Calculated properties

[HSE06] orthorhombic AgCNS, vanadium substituting for Ag, 1 in every 8 substituted: calculated gap between filled and empty levels = 1.495 eV, net spin moment of the cell = 4 μB, largest spin moment on one atom = 2.346 μB
[r²SCAN] AsIn7Sb6 (I-4m2, no. 119), Hg substituting for In (site 2 of 4), 1 in every 14 substituted: calculated gap between filled and empty levels = 0.000 eV
[LDA] CSScY (P6_3mc, no. 186), Si substituting for C, 1 in every 8 substituted: calculated gap between filled and empty levels = 0.000 eV
[r2SCAN+D3(BJ)] Pt2S3Se (P3m1, no. 156), neutral interstitial Cu atom, simulation box of 36 atoms: calculated gap between filled and empty levels = 0.000 eV
[HSE06] CdCl4CuH8O4 (P-1, no. 2), Br substituting for Cl (2-fold site), 1 in every 12 substituted: calculated gap between filled and empty levels = 3.136 eV, net spin moment of the cell = 3 μB, largest spin moment on one atom = 0.714 μB
[PBEsol] cubic inverse perovskite Ca3GeO, Cl substituting for Ge, 1 in every 8 substituted: calculated gap between filled and empty levels = 0.000 eV
[HISS+SOC] trirutile-type Bi2MgO6, As substituting for Bi, 25% As-doped: calculated gap between filled and empty levels = 2.384 eV
[PBE0] MnIn2GeO6 (R3): calculated gap between filled and empty levels = 2.512 eV, largest spin moment on one atom = 4.342 μB